Relaxed structures from a DFT study of a vacancy of Ga next to interstitial H in GaP (F-43m)

They can include metastable forms, forms that only their symmetry keeps from distorting, and reference structures, such as a clean host or a free molecule. Many lattices were held, and may come from another functional. Learned potentials proposed many of the starting structures, and made any amorphous part.

A supercell with the defect (107 Ga, 1 H and 108 P atoms, charge -1, net moment 1 μB), relaxed in HSE06:
216
Lattice="0 0 16.3558 0 16.3559 0 -16.3559 0 0" pbc="T T T"
Ga -10.904 0.001 0.013
Ga -13.629 2.725 0
Ga -8.186 2.711 0.013
Ga -2.732 2.72 0.004
Ga -5.454 5.45 0.001
Ga 0 5.452 0
Ga -13.625 8.183 0
Ga -8.173 8.189 0.009
Ga -2.726 8.179 0
Ga -10.887 10.921 0.022
Ga -5.452 10.905 0.013
Ga 0.001 10.906 -0.001
Ga -13.618 13.636 0.009
Ga -8.181 13.627 0.026
Ga -2.745 13.623 0.018
Ga -5.474 16.334 0.029
Ga -0.002 16.353 0.001
P -9.534 1.347 1.381
P -14.995 1.362 1.361
P -4.096 1.357 1.366
P -12.266 4.09 1.359
P -6.817 4.087 1.362
P -1.365 4.087 1.362
P -14.992 6.817 1.36
P -9.54 6.814 1.358
P -4.09 6.813 1.36
P -12.264 9.544 1.362
P -1.362 9.544 1.36
P -6.821 9.551 1.373
P -14.993 12.269 1.36
P -9.537 12.273 1.393
P -4.114 12.275 1.389
P -12.256 14.987 1.373
P -6.831 14.982 1.401
P -1.366 14.991 1.364
Ga -13.62 0.002 2.721
Ga -10.906 2.717 2.721
Ga -5.467 2.714 2.729
Ga -0.002 2.721 2.724
Ga -2.73 5.45 2.724
Ga -13.629 5.451 2.723
Ga -8.178 5.451 2.727
Ga -10.896 8.181 2.723
Ga -5.451 8.186 2.721
Ga 0 8.18 2.724
Ga -13.622 10.914 2.725
Ga -2.736 10.903 2.722
Ga 0 13.63 2.728
Ga -2.74 16.341 2.73
Ga -8.117 10.964 2.783
Ga -5.547 13.56 2.809
Ga -10.835 13.702 2.787
Ga -8.259 16.272 2.801
P -6.836 1.349 4.078
P -12.271 1.368 4.088
P -1.368 1.357 4.086
P -14.995 4.089 4.086
P -9.541 4.085 4.087
P -4.093 4.085 4.085
P -12.266 6.815 4.084
P -6.815 6.818 4.086
P -1.362 6.813 4.086
P -14.991 9.544 4.084
P -9.529 9.541 4.068
P -4.084 9.535 4.088
P -12.26 12.282 4.069
P -1.368 12.268 4.087
P -14.988 14.993 4.086
P -4.106 14.974 4.082
P -6.949 12.347 4.243
P -9.441 14.863 4.239
Ga -5.428 0.029 5.426
Ga -13.628 2.725 5.445
Ga -2.719 2.733 5.448
Ga -10.902 5.45 5.447
Ga -16.352 5.455 5.446
Ga -5.453 5.454 5.447
Ga -13.627 8.181 5.445
Ga -8.181 8.186 5.449
Ga -2.727 8.179 5.446
Ga -10.899 10.906 5.408
Ga -5.498 10.938 5.373
Ga -0.001 10.906 5.447
Ga -13.618 13.627 5.448
Ga -10.86 16.309 5.362
Ga -16.353 16.354 5.447
Ga -8.176 2.718 5.453
Ga -2.736 13.631 5.453
H -7.543 14.286 6.051
P -14.993 1.365 6.812
P -9.561 1.359 6.793
P -4.078 1.375 6.816
P -12.269 4.091 6.812
P -6.815 4.091 6.813
P -1.357 4.094 6.814
P -14.99 6.819 6.812
P -9.54 6.814 6.811
P -4.085 6.813 6.813
P -12.26 9.547 6.804
P -6.794 9.537 6.797
P -1.361 9.54 6.812
P -9.563 12.226 6.815
P -4.095 12.247 6.795
P -14.992 12.269 6.81
P -12.263 15.014 6.791
P -1.361 14.992 6.812
P -6.732 15.08 6.9
Ga -8.153 10.901 8.146
Ga -10.893 13.657 8.136
Ga -8.201 0.04 8.189
Ga -2.719 0.001 8.176
Ga -16.353 2.726 8.176
Ga -10.902 2.722 8.166
Ga -5.45 2.734 8.176
Ga -13.626 5.455 8.174
Ga -8.178 5.453 8.177
Ga -2.723 5.454 8.176
Ga -16.352 8.182 8.174
Ga -10.899 8.183 8.169
Ga -5.453 8.178 8.17
Ga -13.622 10.91 8.167
Ga -2.73 10.906 8.167
Ga -5.418 13.606 8.187
Ga 0.001 13.63 8.176
Ga -13.624 16.353 8.166
P -12.267 1.364 9.537
P -6.813 1.377 9.549
P -1.36 1.365 9.543
P -14.99 4.091 9.54
P -9.543 4.088 9.538
P -4.085 4.092 9.543
P -12.263 6.821 9.537
P -6.812 6.814 9.54
P -1.359 6.818 9.54
P -14.986 9.546 9.536
P -9.533 9.546 9.53
P -4.088 9.54 9.537
P -12.252 12.276 9.522
P -6.812 12.264 9.535
P -1.363 12.266 9.538
P -14.991 14.995 9.538
P -9.541 14.997 9.535
P -4.078 14.993 9.547
Ga -16.353 -0.001 10.905
Ga -10.905 0.001 10.901
Ga -13.627 2.726 10.902
Ga -8.179 2.734 10.911
Ga -2.726 2.725 10.906
Ga -16.354 5.454 10.902
Ga -10.902 5.455 10.902
Ga -5.452 5.453 10.906
Ga -13.625 8.183 10.901
Ga -8.175 8.18 10.901
Ga -2.725 8.181 10.902
Ga -16.352 10.907 10.9
Ga -10.895 10.912 10.891
Ga -5.451 10.902 10.902
Ga -13.623 13.633 10.896
Ga -8.176 13.631 10.896
Ga -2.719 13.629 10.909
Ga -5.453 16.354 10.904
P -14.991 1.364 12.267
P -9.54 1.362 12.267
P -4.09 1.361 12.269
P -12.265 4.091 12.265
P -6.813 4.091 12.274
P -1.362 4.09 12.267
P -14.99 6.818 12.264
P -9.539 6.818 12.267
P -4.087 6.817 12.268
P -12.26 9.548 12.26
P -6.814 9.542 12.268
P -1.36 9.544 12.265
P -14.988 12.269 12.264
P -9.537 12.27 12.264
P -4.089 12.268 12.267
P -12.265 14.993 12.267
P -6.816 14.992 12.266
P -1.361 14.994 12.273
Ga -13.628 0 13.632
Ga -10.903 2.725 13.631
Ga -5.456 2.719 13.638
Ga 0 2.725 13.631
Ga -13.628 5.454 13.629
Ga -8.178 5.454 13.636
Ga -2.727 5.451 13.631
Ga -16.353 8.18 13.629
Ga -10.899 8.186 13.63
Ga -5.452 8.18 13.633
Ga -13.621 10.909 13.631
Ga -8.175 10.908 13.635
Ga -2.726 10.905 13.632
Ga -16.354 13.63 13.635
Ga -10.899 13.632 13.635
Ga -5.456 13.627 13.636
Ga -8.181 16.351 13.636
Ga -2.732 16.351 13.638
P -12.265 1.362 14.993
P -6.816 1.354 15.002
P -1.365 1.362 14.994
P -14.992 4.09 14.991
P -9.538 4.085 14.995
P -4.09 4.086 14.993
P -12.265 6.819 14.989
P -6.816 6.819 14.996
P -1.362 6.816 14.991
P -14.989 9.544 14.989
P -9.541 9.547 14.998
P -4.089 9.544 14.994
P -12.261 12.268 14.998
P -6.817 12.269 15.001
P -1.369 12.269 14.998
P -14.99 14.992 14.996
P -9.539 14.991 15.001
P -4.098 14.992 15.003
Ga -10.902 5.452 16.353
